Calculated properties

r²SCAN gives Cd2Ru2O7 [Fd-3m] a mean Bader basin volume (Cd) of 14.4 Å³, a mean Bader basin volume (Ru) of 9.7 Å³ and a mean Bader basin volume (O) of 11.7 Å³.
r²SCAN gives KNaSb2O4 [C2] a volume of 18 Å³/atom.
r²SCAN predicts that Ir4La2MgP3 [P-4m2] has a unscreened plasma energy of free electrons of 2.98 eV, a least unscreened plasma energy over polarisations of 2.85 eV, a lowest plasmon of 16.45 eV, a sunlight absorbed by an opaque piece of 52 %, a daylight through a 10 nm film of 26 % and a width of hyperbolic range of 0.00 eV.
r²SCAN+U gives Mo3O10Sr4 [Immm] a formation energy of -2.7 eV/atom.
HSE06 gives fluorosulfuric acid (HSO3F) [P212121] a calculated band gap of 8.4 eV.
r²SCAN predicts that Al2FeMnRh2Ti2 [P-4m2] has a formation energy of -0.7 eV/atom.
r²SCAN+U gives NbO24P6V5 [P1] a nearest neighbours (P–O) of 1.49 Å, a nearest neighbours (Nb–O) of 1.91 Å and a nearest neighbours (V–O) of 1.92 Å.
r²SCAN+rVV10 predicts that K4SbSe8Y3 [R-3m] has a calculated band gap of 2.2 eV.